{"formula": "tetragonal (P42/nmc) ZrO2 with La on 6.25% of the cation sites, Si on 3.12% of the cation sites and compensating vacancies on 1.56% of the O sites", "case": "stress-free, one quasi-random Zr29La2SiO63 cell", "xc": "DFT (PBEsol)", "remark": "the same calculation in r2SCAN+rVV10 missed its lab check", "energy relative to the polar o-phase (Pca2_1) [meV per formula unit]": -39.7}
{"formula": "Sn-doped monoclinic ZrO2 (P21/c) with 12.5% of cation sites substituted", "case": "unstressed, disorder represented by a single Zr28Sn4O64 quasirandom cell", "xc": "HSE06 on r²SCAN+rVV10 geometries", "remark": "not checked against measurements", "energy relative to the polar o-phase (Pca2_1) [meV per formula unit]": -50.9}
{"formula": "strontium-doped ZrO2, antipolar orthorhombic phase (Pbca), 9.38% of cation sites doped, 4.69% of oxygen sites vacant as compensation", "case": "unstressed, disorder represented by a single Zr29Sr3O61 quasirandom cell", "xc": "DFT (PBEsol)", "remark": "not checked against measurements", "energy relative to the polar o-phase (Pca2_1) [meV per formula unit]": -20.4}
{"formula": "monoclinic (P21/c) ZrO2 with uncompensated vacancies on 3.12% of the O sites", "case": "stress-free, Zr32O62 cell", "xc": "HSE06 on r²SCAN+rVV10 geometries", "remark": "not checked against measurements", "energy relative to the polar o-phase (Pca2_1) [meV per formula unit]": -53.9}